First-principles data

HfZr3O8 in R-3m; DFT (PBEsol); hole effective mass (harmonic mean over directions): 0.707 m_0
orthorhombic Au-Ni compound AuNi₄ in Immm, orthorhombic; MACE-MPA-0 (machine-learned potential); Hill-averaged shear modulus G_H: 66.40 GPa; Young's modulus (Voigt–Reuss–Hill average): 177.2 GPa; Poisson's ratio (Hill): 0.334; speed of sound (longitudinal, polycrystalline): 4.801 km s⁻¹; transverse elastic wave velocity in the polycrystal: 2.396 km s⁻¹; Θ_D (elastic): 345.8 K
rhombohedral Dy-In-Cu-Au compound DyInCu₃Au in R3m, rhombohedral; hybrid DFT (HSE06); spin polarisation near the Fermi level: -20.93 %; largest on-site spin moment: 5.038 Bohr magnetons
orthorhombic niobium tungsten vanadium sulfide Nb₂WVS₈ in Pmm2, orthorhombic; r2SCAN-L; mean density of states in a window of roughly ±0.4 eV centred on E_F: 0.372 states/eV per atom; largest on-site spin moment: 1.158 Bohr magnetons